{"formula": "Sr2Mg4Au3In", "sg": "P-4m2", "xc": "r2SCAN meta-GGA", "position of the reflectivity dip [nm]": 720, "reflectance at the dip minimum [%]": 74}
{"formula": "Li₃Fe₂TiO₆", "sg": "P1̄", "xc": "r2SCAN+U", "formation energy [eV per atom]": -2.3}
{"formula": "ZnIn", "sg": "P2₁/m", "xc": "r2SCAN meta-GGA", "resistivity × MFP, worst axis [×10⁻¹⁶ Ω m²]": 11.8}
{"formula": "B1 KBr", "xc": "r2SCAN meta-GGA", "r2SCAN Eg w/o SOC [eV]": 5.16, "measured": "band gap 7.5 eV (rock-salt, approximate)"}
{"formula": "HfZrSnC", "sg": "P-6m2", "xc": "r2SCAN meta-GGA", "Hf–C nearest-neighbor distance [angstrom]": 2.27, "Zr–C nearest-neighbor distance [angstrom]": 2.33, "Hf–Sn nearest-neighbor distance [angstrom]": 3.07, "Zr–Sn nearest-neighbor distance [angstrom]": 3.10}
{"formula": "Nb₆Al₇", "sg": "R3̄m", "xc": "r2SCAN meta-GGA", "formation energy [eV per atom]": -0.4}
{"formula": "Pd₁₂Ag₃Ge", "sg": "P4/mmm", "xc": "r2SCAN meta-GGA", "resistivity × MFP, worst axis [×10⁻¹⁶ Ω m²]": 9.96, "spin polarisation of the current [%]": 4}
{"formula": "CuBi", "sg": "Pmma", "xc": "r2SCAN+rVV10", "imaginary dielectric function ε2 (interband only) at 0.5 eV": 33, "imaginary dielectric function ε2 (interband only) at 0.75 eV": 29, "imaginary dielectric function ε2 (interband only) at 1 eV": 33, "imaginary dielectric function ε2 (interband only) at 1.25 eV": 32, "imaginary dielectric function ε2 (interband only) at 1.5 eV": 29, "imaginary dielectric function ε2 (interband only) at 2 eV": 18}
{"formula": "MgCr₂Ge₄O₁₂", "sg": "C2", "xc": "r2SCAN+U", "average Bader charge of Mg [e]": 1.77, "average Bader charge of Cr [e]": 1.93, "average Bader charge of Ge [e]": 2.51, "average Bader charge of O [e]": -1.31}
{"formula": "K₂PmSmSe₄", "sg": "P2/m", "xc": "r2SCAN+rVV10", "remark": "4f levels left out", "calculated energy band gap [eV]": 2.2}
{"formula": "ZrCrRuAl", "sg": "F4̄3m", "xc": "r2SCAN meta-GGA", "E_VBM − E_VBM(opposite spin) [eV]": 0.59, "conduction band edge splitting ΔEc between spin channels [eV]": 0.38}
{"formula": "Ag4Cl3F", "sg": "Pmmn", "xc": "r2SCAN meta-GGA", "density of states effective mass for electrons [m_e]": 0.39, "electron effective density of states (Nc) at room temperature [cm^-3]": 6.1e+18, "energy separation between the two lowest conduction bands [eV]": 1.35, "hole effective mass mp* [m_e]": 1.3, "hole DOS effective mass [m_e]": 4.5, "300 K effective density of valence-band states NV [cm^-3]": 2.4e+20}